[HSE06+D3(BJ)] trigonal Hf₃SSe₄Te (P3m1), -0.5% strain applied along the [112̄0] axis: calculated band gap = 0.00 eV
[N12] monoclinic LuYO₃ (P2₁/m): calculated band gap = 2.67 eV
[HSE06] trigonal Ta₂NbRh₉ (P3̄m1): calculated band gap = 0.00 eV
[RS-DDH] tetragonal Cs₂TaSI₅ (I4mm): calculated band gap = 2.70 eV